Task: estimate the r2SCAN+rVV10 result for Pm3̄m YPt₃(110) grown on Pmn2₁ Ag₃PS₄(100) (remark: this method failed a lab check: work of separation).
Answer: interface separation energy 2.10 J/m2

Q: What does r2SCAN+rVV10 give for P4/mmm MnPt(110) on Fd-3m ScNi2(111)?
A: The interface separation energy is 3.74 J/m2, the shortest distance across the interface is 2.38 Å and the Φ(MnPt) − Φ(ScNi₂) is -0.326 eV.

Task: estimate the r2SCAN+rVV10 result for Fd3̄m Bi₂Sn₂O₇(110) grown on F4̄3m BP(110).
Answer: interface separation energy 1.07 J/m2, shortest distance across the interface 1.43 Å and interface dipole -0.828 eV

Q: What does r2SCAN+rVV10 give for P6₃/mmc LiO(112̄0) grown on Pnma Sb₂S₃(100)?
A: The interface separation energy is 0.387 J/m2, the shortest distance across the interface is 2.33 Å and the interface dipole is -0.761 eV.